DFT results

HISS gives Cl_O in a-InGaZnO<sub>4</sub> (at an O site originally bonded to Zn at 1.96 Å, In at 2.03 Å, In at 2.08 Å) (remark: a learned potential made the glass; not checked against measurements; one site in one model) a Fermi level, counted upwards from the conduction band minimum, at which the ion takes two electrons and parts into a neutral O vacancy and a distant ion (charge +1) of -0.09 eV.